Calculated properties

1. TaMoN₂(101̄0) surface (space group P3̄m1), 9.9 Å film: PBEsol density of states within about 0.2 eV of the Fermi level 0.399 states/eV per atom